Calculated properties

At the HSEsol level, a two-dimensional structure of Sn3SSe5 shows a calculated largest spacing between adjacent energy levels near the Fermi level of 1.534 eV and a calculated gap between the highest occupied and lowest unoccupied levels of 1.534 eV.

According to PBE+D3(BJ), Al5P3As2 (R3m) has a calculated largest spacing between adjacent energy levels near the Fermi level of 1.432 eV and a calculated gap between the highest occupied and lowest unoccupied levels of 1.432 eV.

According to HSE06, the Cl_F defect in CaCrF4 (I4/mcm) (site fraction 1/16) has a calculated largest spacing between adjacent energy levels near the Fermi level of 4.151 eV, a calculated gap between the highest occupied and lowest unoccupied levels of 4.151 eV, a total spin moment m_s of the cell of 16 μB and a largest local magnetic moment (spin contribution) of 3.725 μB.

At the PBE0 level, a neutral In vacancy (site 2 of 2) in In2AlN3 (P3m1) (24-atom cell) shows a calculated largest spacing between adjacent energy levels near the Fermi level of 2.001 eV, a calculated gap between the highest occupied and lowest unoccupied levels of 2.001 eV, a total spin moment m_s of the cell of 3 μB and a largest local magnetic moment (spin contribution) of 0.587 μB.

According to PBE0, the In_Ga^0 defect (next to 1 As and 3 P) in In2Ga2P3As (R3m) (cell size N_atoms = 32) has a calculated largest spacing between adjacent energy levels near the Fermi level of 1.733 eV and a calculated gap between the highest occupied and lowest unoccupied levels of 1.733 eV.

According to HSEsol, P substituting for N (site 2 of 6) in Ga7AlN8 (Cm) (1 in 24) has a calculated largest spacing between adjacent energy levels near the Fermi level of 3.095 eV and a calculated gap between the highest occupied and lowest unoccupied levels of 3.095 eV.

At the HSE06 level, MgCdZnO3 (P3m1) (at a (0001) biaxial strain of -1%) shows a calculated largest spacing between adjacent energy levels near the Fermi level of 2.703 eV and a calculated gap between the highest occupied and lowest unoccupied levels of 2.703 eV.

According to HSE06, the V_O^0 defect (next to 2 Si and 1 Sn) in SnSi3O8 (Cmmm) (cell size N_atoms = 24) has a calculated largest spacing between adjacent energy levels near the Fermi level of 4.052 eV and a calculated gap between the highest occupied and lowest unoccupied levels of 4.052 eV.